{"compound": "ordered GeS0.5Se0.5", "space_group": "Pmn21", "method": "rVV10", "remark": "doubtful", "electron effective mass m* [m_0]": 0.33}
{"compound": "InB3N4", "space_group": "Imm2", "method": "r²SCAN+D3(BJ)-ATM", "remark": "doubtful: the gap is so narrow that the bands may be inverted", "electron effective mass m* [m_0]": 0.64}
{"compound": "PbLaScO4", "space_group": "I4mm", "system": "+3% strain applied along the [001] axis", "method": "DFT (PBE)", "electron effective mass m* [m_0]": 0.42}
{"compound": "GeSi2O6", "space_group": "C2", "method": "DFT (PBEsol)", "electron effective mass m* [m_0]": 0.52}
{"compound": "Cd3Br4Cl2", "space_group": "P-1", "system": "(100) in-plane biaxial strain of -3.6%, no out-of-plane cell relaxation", "method": "rev-vdW-DF2", "electron effective mass m* [m_0]": 0.27}
{"compound": "LiBiSeTe", "space_group": "Pmn21", "system": "+1% strain applied along the [001] axis", "method": "GLLB-SC", "electron effective mass m* [m_0]": 0.31}
{"compound": "orthorhombic ZnSiN2", "system": "-0.5% equibiaxial strain in (001)", "method": "DFT (PBEsol)", "electron effective mass m* [m_0]": 0.33}
{"compound": "ordered Sn0.75Ge0.25O2", "space_group": "Pmmm", "system": "+1.5% shear, axes [001] and [010]", "method": "DFT (PBE)", "electron effective mass m* [m_0]": 0.16}
{"compound": "Ga5AlN6", "space_group": "R3", "method": "r²SCAN+rVV10", "electron effective mass m* [m_0]": 0.21}
{"compound": "SrBa2F6", "space_group": "P-3m1", "system": "+3.38% shear, axes [0001] and [11-20]", "method": "DFT (PBEsol)", "electron effective mass m* [m_0]": 0.49}
{"compound": "orthorhombic MgGeN2", "space_group": "Pna21", "system": "-0.75% biaxial strain in the (001) plane", "method": "TPSS", "electron effective mass m* [m_0]": 0.23}
{"compound": "wurtzite SiC", "system": "+2.4% equibiaxial strain in (10-10)", "method": "GFN1-xTB (tight binding)", "electron effective mass m* [m_0]": 0.57, "lab value": "unstrained SiC (phase not stated): electron mass 0.6 m_e"}
{"compound": "KLiNb2O6", "space_group": "R3m", "system": "R3m atomic arrangement with 70% mixed pairs", "method": "WC", "electron effective mass m* [m_0]": 2.37}
{"compound": "GaAlSe3", "space_group": "Cm", "method": "DFT (PBEsol)", "electron effective mass m* [m_0]": 0.17}
{"compound": "ordered Ga0.75Al0.25N", "space_group": "Cm", "system": "+1% equibiaxial strain in (100)", "method": "DFT-LDA", "electron effective mass m* [m_0]": 0.21}
{"compound": "NaCuS", "space_group": "P4/nmm", "system": "+1% equibiaxial strain in (001)", "method": "DFT-LDA", "electron effective mass m* [m_0]": 0.11}